{"compound": "pristine (010) surface of β-Ga2O3", "system": "ordered monolayer of the carboxylic acid C5H10O2 (R-COOH → RCOO* + H*, R = butyl, H* on a surface anion), 4.37 molecules per square nanometre, with 3 in the computational cell", "method": "BEEF-vdW on rev-vdW-DF2 geometries", "remark": "not checked against measurements; the uncoated surface has a lower, rebuilt form", "average reaction energy per adsorbate (uncoated surface and gas as reference, negative = favourable) [eV]": -2.24}
{"compound": "pristine (001) surface of β-Mo2N", "system": "ordered monolayer of the thiol C8H18S (R-SH → RS* + ½ H2, R = octyl), 3.69 molecules per square nanometre, with 2 in the computational cell", "method": "optB88-vdW on rev-vdW-DF2 geometries", "remark": "not checked against measurements; r2SCAN+rVV10's magnetism here may be an artefact; the uncoated surface has a lower, rebuilt form", "average reaction energy per adsorbate (uncoated surface and gas as reference, negative = favourable) [eV]": -2.97}